Calculated properties

Formula & Case & Theory & Remark & Log10 of the uptake rate on bare Si over that on SiO2 (400 °C) & Log10 of the uptake rate on bare Si over that on SiO2 (500 °C) & Log10 of the uptake rate on bare Si over that on SiO2 (600 °C) \\
\hline
pristine p(2×2) Si(100) with tilted dimers versus an amorphous SiO$_2$ surface with a coverage of 4.1 OH per nm² & initial uptake of SiHCl3 with no inhibitor, partial pressure of the precursor: 10 Pa & transition-state theory on HSE06-D3(BJ)//r2SCAN+rVV10 (no better than guessing on published processes) & r2SCAN+rVV10 missed its lab check on sticking probabilities; first steps on ideal surfaces, not a film's selectivity; one patch of a glass that a learned potential made; the slab has a lower form; this approach missed its lab check on selectivity & 5.7 & 5.2 & 4.6 \\